crystal	space group	method	average volume per atom [Å³ per atom]
KGaSb4	Pnma	r²SCAN+rVV10	32